Relaxed structures from a DFT study of a free-standing (111) film of 6 cation layers cut from monoclinic (P21/c) HfO2; bare, doped with 2 La for Hf and 1 O vacancy per 49 Å² cell

They can include metastable forms, forms that only their symmetry keeps from distorting, and reference structures, such as a clean host or a free molecule. Many lattices were held, and may come from another functional. Learned potentials proposed many of the starting structures, and made any amorphous part.

A film (22 Hf, 2 La and 47 O atoms), relaxed in r2SCAN+rVV10:
71
Lattice="7.2621 0 0 -3.1046 6.6914 0 0 0 30.4" pbc="T T F"
O -1.127 6.082 6.985
O 1.764 5.392 7.249
O -0.315 1.229 7.319
O 3.472 2.072 7.506
Hf 1.632 1.084 7.932
Hf 5.189 0.67 7.997
Hf -0.11 4.861 8.178
Hf 3.184 4.099 8.256
O 1.279 3.221 8.588
O 5.234 4.119 8.638
O 0.173 6.64 9.107
O 3.09 5.94 9.251
O 5.481 1.643 9.759
O 1.111 0.974 9.961
O 3.266 3.395 10.183
O -0.127 4.406 10.373
Hf 5.273 3.426 10.691
Hf 1.366 2.94 10.812
Hf 6.511 0.25 10.977
Hf -0.458 6.478 11.098
O -2.35 5.498 11.421
O 1.519 6.541 11.62
O -0.445 2.227 11.811
O 2.366 1.532 12.077
O 1.848 3.974 12.519
O 4.669 3.252 12.755
O -0.397 5.604 13.036
O 3.476 6.673 13.201
Hf -2.303 5.209 13.635
Hf 1.581 5.696 13.565
Hf 6.205 2.055 13.849
Hf 2.822 2.556 13.791
O 4.316 1.093 14.227
O 0.916 2.168 14.402
O 3.113 4.5 14.653
O -1.341 3.78 14.889
O -1.862 6.248 15.34
O 0.983 5.545 15.609
O 6.268 1.228 15.83
O 2.883 2.26 16.009
Hf 4.391 0.801 16.448
Hf 0.976 1.317 16.36
Hf -0.871 4.799 16.582
Hf 2.507 4.338 16.718
O 0.627 3.38 17.035
O 4.504 4.399 17.237
O 2.528 0.084 17.404
O 2.29 6.087 17.723
O 4.683 1.77 18.216
O 0.425 1.156 18.412
O 2.555 3.538 18.711
O -0.783 4.552 18.84
Hf 4.572 3.559 19.186
Hf 0.69 3.066 19.399
Hf -1.129 6.647 19.353
Hf 5.726 0.409 19.5
O 4.35 5.699 19.922
O 0.746 6.555 20.115
O 6.074 2.349 20.158
O 1.711 1.506 20.64
O 3.91 3.477 21.156
O 0.844 3.864 21.231
O 5.951 0.193 21.658
Hf 4.019 5.288 22.011
Hf 2.198 2.616 22.377
La 0.71 5.935 22.515
La 5.944 2.471 22.552
O -1.466 5.043 22.763
O 3.75 1.504 23.073
O 2.603 4.531 23.197
O 0.677 2.005 23.415

A film (22 Hf, 2 La and 47 O atoms), relaxed in r2SCAN+rVV10:
71
Lattice="7.2621 0 0 -3.1046 6.6914 0 0 0 30.6" pbc="T T F"
O -1.215 6.059 6.985
O 1.686 5.376 7.247
O -0.394 1.231 7.316
O 3.391 2.054 7.51
Hf 1.552 1.066 7.927
Hf 5.115 0.653 7.995
Hf -0.19 4.838 8.174
Hf 3.109 4.087 8.257
O 1.206 3.206 8.59
O 5.162 4.086 8.635
O 0.1 6.614 9.099
O 3.042 5.938 9.229
O 5.387 1.614 9.77
O 1.037 0.956 9.958
O 3.184 3.42 10.194
O -0.21 4.378 10.381
Hf 5.197 3.397 10.694
Hf 1.291 2.914 10.808
Hf 6.437 0.221 10.978
Hf -0.531 6.457 11.089
O -2.415 5.477 11.42
O 1.457 6.465 11.597
O -0.51 2.182 11.818
O 2.361 1.534 12.026
O 1.706 3.906 12.561
O 4.608 3.223 12.756
O -0.484 5.698 13.064
O 3.396 6.622 13.214
Hf -2.359 5.168 13.632
Hf 1.513 5.655 13.557
Hf 2.763 2.49 13.784
Hf 6.166 2.017 13.878
O 4.293 1.069 14.255
O 0.895 1.986 14.399
O 3.067 4.413 14.629
O -1.258 3.797 14.797
O -2.108 6.114 15.44
O 0.942 5.516 15.572
O 6.195 1.39 15.95
O 2.826 2.186 16.027
Hf 0.954 1.225 16.395
Hf 4.332 0.749 16.476
Hf -0.901 4.733 16.581
Hf 2.541 4.286 16.676
O 0.72 3.356 17.057
O 4.517 4.068 17.213
O -0.594 6.648 17.33
O 2.372 6.088 17.541
O 0.526 1.203 18.484
O 4.326 1.545 18.556
O -0.834 4.369 18.702
O 2.598 3.802 18.826
Hf 4.603 3.458 19.246
Hf 0.744 3.138 19.302
La 5.979 0.164 19.603
La -0.697 6.685 19.688
O 4.59 5.387 20.312
O -1.063 2.471 20.409
O 1.731 1.979 20.707
O 0.853 4.877 20.695
O 3.991 3.151 21.379
O 6.312 0.24 22.161
O 2.816 0.114 22.332
Hf 4.106 5.083 22.252
Hf 5.856 2.247 22.472
Hf 2.526 2.18 22.556
Hf 0.539 4.95 22.598
O 0.517 2.758 23.044
O -1.419 4.412 22.964
O 2.448 4.397 23.138
O 4.274 2.009 23.615

A film (22 Hf, 2 La and 47 O atoms), relaxed in r2SCAN+rVV10:
71
Lattice="7.2621 0 0 -3.1046 6.6914 0 0 0 30.5" pbc="T T F"
O -1.228 6.077 6.977
O 1.673 5.394 7.238
O -0.407 1.25 7.307
O 3.378 2.071 7.5
Hf 1.539 1.084 7.919
Hf 5.103 0.671 7.986
Hf 3.096 4.105 8.247
Hf -0.202 4.856 8.165
O 1.193 3.224 8.581
O 5.15 4.101 8.626
O 0.088 6.632 9.09
O 3.032 5.956 9.219
O 5.374 1.631 9.762
O 1.026 0.975 9.95
O 3.172 3.439 10.185
O -0.222 4.395 10.372
Hf 5.185 3.415 10.683
Hf 1.279 2.933 10.8
Hf 6.423 0.237 10.97
Hf -0.542 6.475 11.081
O -2.427 5.495 11.411
O 1.446 6.48 11.591
O -0.522 2.198 11.808
O 2.353 1.553 12.016
O 1.695 3.924 12.556
O 4.597 3.241 12.747
O -0.497 5.715 13.056
O 3.382 6.638 13.209
Hf -2.371 5.184 13.622
Hf 1.498 5.672 13.556
Hf 2.754 2.506 13.776
Hf 6.149 2.035 13.868
O 4.281 1.087 14.247
O 0.885 1.997 14.385
O 3.058 4.425 14.626
O -1.273 3.816 14.792
O -2.122 6.123 15.432
O 0.927 5.534 15.568
O 6.181 1.42 15.935
O 2.815 2.196 16.025
Hf 0.94 1.233 16.367
Hf 4.326 0.761 16.482
Hf -0.921 4.735 16.583
Hf 2.543 4.296 16.673
O 0.704 3.382 17.039
O 4.51 4.096 17.252
O -0.612 6.645 17.328
O 2.412 6.11 17.497
O 0.514 1.251 18.451
O 4.329 1.559 18.553
O 2.562 3.809 18.837
O -0.829 4.351 18.757
Hf 0.712 3.098 19.248
Hf 4.573 3.448 19.311
La 5.933 0.099 19.605
La -0.799 6.659 19.681
O 4.555 5.384 20.288
O -1.012 2.455 20.495
O 1.715 2.038 20.725
O 1.041 5.482 20.652
O 4.011 3.2 21.4
O 6.052 0.013 22.232
Hf 4.374 5.074 22.329
O -1.044 6.095 22.319
Hf 5.796 2.173 22.508
Hf 2.295 2.355 22.562
Hf 1.003 5.848 22.567
O 3.94 1.165 23.103
O 2.298 4.337 23.097
O 0.42 2.165 23.162
O 5.32 3.806 23.523

A film (22 Hf, 2 La and 47 O atoms), relaxed in r2SCAN+rVV10:
71
Lattice="7.2621 0 0 -3.1046 6.6914 0 0 0 30.3" pbc="T T F"
O -1.218 6.076 6.975
O 1.683 5.393 7.238
O -0.397 1.25 7.305
O 3.388 2.071 7.501
Hf 1.548 1.083 7.918
Hf 5.113 0.67 7.985
Hf 3.106 4.105 8.248
Hf -0.193 4.856 8.164
O 1.203 3.224 8.581
O 5.16 4.101 8.626
O 0.097 6.631 9.089
O 3.043 5.957 9.217
O 5.382 1.629 9.762
O 1.035 0.974 9.948
O 3.181 3.442 10.186
O -0.213 4.394 10.372
Hf 5.195 3.414 10.683
Hf 1.289 2.931 10.799
Hf 6.433 0.236 10.97
Hf -0.533 6.474 11.079
O -2.417 5.494 11.411
O 1.456 6.475 11.588
O -0.512 2.196 11.807
O 2.368 1.555 12.01
O 1.699 3.92 12.558
O 4.609 3.242 12.748
O -0.488 5.726 13.059
O 3.392 6.635 13.209
Hf -2.36 5.183 13.622
Hf 1.508 5.67 13.553
Hf 2.764 2.502 13.773
Hf 6.161 2.036 13.87
O 4.294 1.086 14.246
O 0.898 1.984 14.381
O 3.069 4.419 14.623
O -1.25 3.821 14.786
O -2.127 6.111 15.444
O 0.94 5.534 15.565
O 6.192 1.433 15.935
O 2.825 2.191 16.022
Hf 0.951 1.229 16.367
Hf 4.338 0.756 16.476
Hf -0.905 4.737 16.584
Hf 2.564 4.292 16.669
O 0.725 3.389 17.036
O 4.532 4.054 17.249
O -0.596 6.644 17.323
O 2.45 6.113 17.475
O 0.527 1.255 18.443
O 4.33 1.532 18.567
O 2.584 3.83 18.843
O -0.823 4.365 18.755
Hf 0.723 3.113 19.242
Hf 4.592 3.428 19.299
La 5.963 0.086 19.589
La -0.775 6.682 19.703
O 4.59 5.329 20.341
O -1.011 2.45 20.471
O 1.673 2.076 20.709
O 1.052 5.502 20.689
O 3.98 3.081 21.431
O 6.093 0.028 22.149
Hf 4.184 4.932 22.291
O -0.816 6.673 22.27
Hf 5.911 2.221 22.513
Hf 2.312 2.078 22.559
Hf 1.102 5.953 22.605
O 2.344 4.324 23.09
O -1.568 4.102 23.218
O 4.212 1.268 23.325
O 0.469 2.098 23.264

A film (22 Hf, 2 La and 47 O atoms), relaxed in r2SCAN+rVV10:
71
Lattice="7.2621 0 0 -3.1046 6.6914 0 0 0 30.6" pbc="T T F"
O -1.295 6.049 6.993
O -0.469 1.233 7.321
O 1.611 5.37 7.252
O 3.315 2.046 7.516
Hf 1.476 1.058 7.933
Hf 5.041 0.647 7.999
Hf -0.264 4.83 8.18
Hf 3.036 4.082 8.261
O 1.134 3.2 8.597
O 5.09 4.069 8.64
O 0.028 6.604 9.103
O 2.982 5.937 9.224
O 5.301 1.599 9.782
O 0.967 0.95 9.963
O 3.109 3.43 10.203
O -0.285 4.367 10.388
Hf 5.123 3.387 10.697
Hf 1.221 2.904 10.813
Hf 6.363 0.206 10.984
Hf -0.6 6.45 11.094
O -2.483 5.471 11.426
O 1.392 6.424 11.599
O -0.581 2.165 11.815
O 2.316 1.535 12.016
O 1.612 3.879 12.585
O 4.539 3.215 12.764
O -0.557 5.722 13.076
O 3.315 6.604 13.229
Hf 4.838 5.159 13.639
Hf 1.437 5.631 13.566
Hf 2.687 2.461 13.799
Hf 6.087 2.021 13.873
O 4.228 1.049 14.256
O 0.825 1.93 14.386
O 2.997 4.377 14.638
O -1.278 3.817 14.771
O -2.188 6.07 15.462
O 0.888 5.483 15.611
O 6.105 1.513 15.944
O 2.732 2.132 16.056
Hf 0.847 1.184 16.38
Hf 4.307 0.692 16.464
Hf -1.021 4.641 16.631
Hf 2.471 4.282 16.681
O 0.62 3.323 17.092
O 4.443 3.947 17.228
O 2.644 6.164 17.336
O -0.675 6.557 17.325
O 0.638 1.157 18.507
O 4.143 1.209 18.537
O 2.306 4.172 18.904
O -0.775 4.538 18.897
Hf 0.663 3.075 19.32
Hf 2.41 0.084 19.372
La 4.351 3.289 19.529
La 2.83 6.589 19.612
O 2.221 1.917 20.431
O -0.98 2.167 20.405
O 0.756 6.19 20.639
O -2.216 6.023 20.663
O 0.734 3.705 21.411
O 4.284 2.874 22.136
Hf -0.95 2.8 22.311
O 2.887 6.175 22.36
Hf 2.316 2.422 22.466
Hf 0.959 5.489 22.547
Hf -2.354 6.21 22.594
O 2.712 0.431 22.994
O 0.388 1.505 23.047
O -1.081 4.664 23.084
O 1.846 3.98 23.607

A film (22 Hf, 2 La and 47 O atoms), relaxed in r2SCAN+rVV10:
71
Lattice="7.2621 0 0 -3.1046 6.6914 0 0 0 30.5" pbc="T T F"
O -1.068 6.127 6.984
O 1.801 5.421 7.246
O -0.307 1.22 7.311
O 3.507 2.109 7.508
Hf 1.63 1.122 7.923
Hf 5.185 0.705 8.005
Hf 3.209 4.122 8.249
Hf -0.068 4.912 8.184
O 1.301 3.253 8.579
O 5.259 4.18 8.628
O 0.225 6.683 9.132
O 3.011 5.916 9.328
O 5.525 1.666 9.745
O 1.088 0.962 9.893
O 3.313 3.385 10.175
O -0.089 4.459 10.371
Hf 5.315 3.466 10.659
Hf 1.409 2.997 10.808
Hf 6.563 0.259 10.979
Hf -0.4 6.506 11.122
O -2.281 5.527 11.437
O -0.407 2.264 11.74
O 4.644 0.131 11.845
O 2.192 1.517 11.991
O 1.842 4.108 12.498
O 4.791 3.321 12.73
O -0.343 5.717 13.146
O 6.681 0.002 13.229
Hf 6.231 2.1 13.698
Hf -2.252 5.211 13.701
Hf 1.652 5.706 13.704
La 2.853 2.38 13.949
O 0.657 2.218 14.599
O 3.125 4.657 14.835
O 4.872 1.006 14.854
O -1.47 3.665 15.023
O -1.689 6.186 15.387
O 0.888 5.451 15.808
O 2.791 2.262 16.377
La 0.431 1.072 16.627
Hf -0.966 4.712 16.71
Hf 4.038 0.704 16.804
Hf 2.433 4.302 16.858
O 0.508 3.413 17.371
O 4.437 4.417 17.423
O 2.536 6.301 17.658
O -0.654 6.601 17.769
O 4.792 1.811 18.355
O 0.381 1.148 18.927
O 2.479 3.763 18.914
O -0.924 4.493 19.188
Hf 4.489 3.572 19.399
Hf 0.659 3.132 19.568
Hf 5.817 0.392 19.685
Hf -1.216 6.581 19.862
O 4.18 5.623 20.145
O 0.838 6.508 20.255
O 5.992 2.307 20.537
O 1.886 1.763 20.716
O 3.912 3.416 21.414
O 0.879 4.038 21.359
O 5.89 0.097 21.908
O -1.164 5.976 21.892
Hf 0.911 5.914 22.25
Hf 4.198 5.167 22.353
Hf 2.01 2.641 22.52
Hf 5.57 2.241 22.575
O 3.742 1.257 23.005
O 0.256 2.016 23.173
O 2.331 4.632 23.267
O 5.255 3.948 23.516

A film (22 Hf, 2 La and 47 O atoms), relaxed in r2SCAN+rVV10:
71
Lattice="7.2621 0 0 -3.1046 6.6914 0 0 0 30.5" pbc="T T F"
O -1.328 6.046 6.977
O 1.627 5.388 7.212
O -0.477 1.365 7.276
O 3.315 2.062 7.487
Hf 1.458 1.085 7.872
Hf 5.045 0.693 7.954
Hf -0.245 4.827 8.125
Hf 3.071 4.121 8.244
O 1.196 3.233 8.595
O 5.132 4.016 8.613
O 0.086 6.577 9.043
O 3.128 6.02 9.069
O 5.17 1.546 9.799
O 1.022 0.98 9.874
O 3.129 3.66 10.25
O -0.249 4.358 10.35
Hf 5.175 3.392 10.674
Hf 1.265 2.908 10.768
Hf 6.427 0.165 10.894
Hf -0.46 6.445 11.032
O -2.303 5.549 11.394
O -0.518 2.095 11.607
O 1.515 6.16 11.57
O 2.528 1.611 11.758
O 4.782 3.416 12.788
O 1.268 3.691 12.917
O 3.395 6.509 13.073
O -0.413 5.974 13.155
Hf -2.279 5.332 13.642
Hf 1.58 5.608 13.639
La 2.928 2.249 13.87
La -0.7 2.134 13.958
O 4.625 0.86 14.586
O 3.204 4.596 14.827
O 1.112 0.553 14.938
O -1.265 4.214 15.066
O 1.051 5.44 15.897
O 6.358 1.62 16.394
O 2.936 2.165 16.386
Hf 4.562 0.731 16.686
Hf 1.084 1.241 16.81
Hf 2.705 4.289 16.854
Hf -0.653 4.6 16.892
O 0.847 3.276 17.315
O 4.66 4.292 17.449
O -0.628 6.542 17.641
O 2.566 6.073 17.86
O 4.71 1.614 18.589
O 0.533 1.046 18.821
O 2.676 3.594 18.958
O -0.68 4.358 19.136
Hf 4.655 3.436 19.424
Hf 0.872 3.006 19.627
Hf 5.944 0.284 19.71
Hf -1.037 6.463 19.851
O 4.385 5.523 20.16
O 0.99 6.323 20.31
O 6.217 2.206 20.576
O 1.988 1.591 20.758
O 4.068 3.278 21.43
O 1.058 3.885 21.411
O -0.993 5.829 21.897
O 2.943 6.653 21.931
Hf 1.069 5.774 22.288
Hf 4.369 5.037 22.358
Hf 5.76 2.107 22.601
Hf 2.19 2.499 22.571
O 3.909 1.129 23.031
O 0.435 1.875 23.226
O 2.511 4.488 23.3
O 5.435 3.819 23.523

A film (22 Hf, 2 La and 47 O atoms), relaxed in r2SCAN+rVV10:
71
Lattice="7.2621 0 0 -3.1046 6.6914 0 0 0 30.6" pbc="T T F"
O -1.374 6.202 6.981
O 1.626 5.527 7.286
O -0.475 1.456 7.412
O 3.273 2.171 7.552
Hf 1.484 1.21 7.999
Hf 5.071 0.76 8.062
Hf -0.344 4.922 8.091
Hf 3.048 4.214 8.308
O 1.111 3.372 8.601
O 5.088 4.091 8.614
O -0.022 6.684 9.03
O 3.156 6.113 9.193
O 5.139 1.619 9.936
O 1.156 1.203 10.154
O 3.078 3.513 10.252
O -0.413 4.463 10.392
Hf 1.115 3.172 10.837
Hf 5.041 3.443 10.862
Hf -0.586 6.475 10.988
Hf 6.291 0.287 11.077
O -2.439 5.558 11.391
O 1.404 6.025 11.374
O -0.553 2.301 11.833
O 1.773 3.481 12.662
O 2.507 0.458 12.868
O 4.551 3.105 12.886
O 6.24 0.177 13.175
La 1.204 5.567 13.801
La -2.438 5.453 13.886
Hf 6.187 2.107 14.123
Hf 2.772 2.357 14.094
O 0.908 1.785 14.624
O 4.376 1.215 14.697
O -0.784 4.027 14.837
O 2.982 4.286 14.934
O -1.974 6.161 15.968
O 1.032 5.62 16.135
O 6.26 1.521 16.198
O 2.804 2.159 16.376
Hf 0.965 1.287 16.775
Hf 4.44 0.84 16.861
Hf 2.595 4.323 17.026
Hf -0.787 4.818 16.979
O 0.719 3.379 17.4
O 4.622 4.089 17.441
O 2.609 0.029 17.914
O 2.602 6.137 17.975
O 4.77 1.698 18.675
O 0.472 1.149 18.826
O 2.646 3.617 19.021
O -0.756 4.476 19.174
Hf 4.643 3.514 19.511
Hf 0.795 3.085 19.652
Hf 5.947 0.356 19.806
Hf -1.052 6.581 19.936
O 4.363 5.601 20.227
O 0.969 6.454 20.409
O -1.064 2.315 20.657
O 1.904 1.69 20.823
O 1.045 4.001 21.435
O 4.034 3.363 21.507
O 6.038 0.058 22.024
O -1.022 5.908 21.998
Hf 4.339 5.126 22.44
Hf 1.036 5.867 22.367
Hf 2.138 2.61 22.626
Hf 5.711 2.201 22.684
O 3.868 1.221 23.097
O 0.39 2.004 23.302
O 2.465 4.579 23.371
O 5.374 3.902 23.619
